GGA-PBEsol run on Mg5MnPt6 (Immm), (001) surface, 6.2 Å film finished: total magnetic moment per atom = 0.37 μ_B/atom
HSE run on As2EuRu2, slab cut parallel to the (101) plane, thickness ≈ 8 Å, P substituted for the outermost As finished: total magnetic moment per atom = 1.51 μ_B/atom
HSE run on Au2GdSi2 (#139) finished: total magnetic moment per atom = 1.41 μ_B/atom
GGA-PBEsol run on Au3CuIr2Ni10 (#47) (remark: doubtful) finished: total magnetic moment per atom = 0.20 μ_B/atom
vdW-DF-cx run on Co2Cu5 (#12) finished: total magnetic moment per atom = 0.42 μ_B/atom
r2SCAN+rVV10 run on Ag2CrF8Ga (#65), (010) slab, t_film = 3.8 Å finished: total magnetic moment per atom = 0.25 μ_B/atom
r²SCAN run on CoCrAs2 (Pmn21) finished: total magnetic moment per atom = 0.84 μ_B/atom
r²SCAN run on zircon-type O4VYb, (110) slab, t_film = 7.4 Å (remark: 4f moments left out) finished: total magnetic moment per atom = 0.00 μ_B/atom
r²SCAN run on Dy2IrRu3Si4 (#21) finished: total magnetic moment per atom = 0.95 μ_B/atom
r²SCAN run on DyAgTe2 (P-421m), (001) surface, 4.7 Å film (remark: doubtful: the cell isn't fully relaxed) finished: total magnetic moment per atom = 1.24 μ_B/atom
r²SCAN run on Cr2MnO8Ta (#65), (010) slab, t_film = 9.6 Å (remark: not the ground state) finished: total magnetic moment per atom = 0.67 μ_B/atom
vdW-DF-cx run on Ca3FeN3 (#63) finished: total magnetic moment per atom = 0.39 μ_B/atom
r²SCAN run on AsCrTe (#29), (100) slab, t_film = 9.4 Å finished: total magnetic moment per atom = 1.00 μ_B/atom
PBEsol+SOC run on Tm2Ni2Al (Immm) finished: total magnetic moment per atom = 0.46 μ_B/atom
r2SCAN+rVV10 run on CoMnSe2 (#115), 2D slab, thickness 1 layer finished: total magnetic moment per atom = 1.53 μ_B/atom
AM05 run on MnPd2In (Fm-3m), (110) surface, 6.7 Å film finished: total magnetic moment per atom = 1.10 μ_B/atom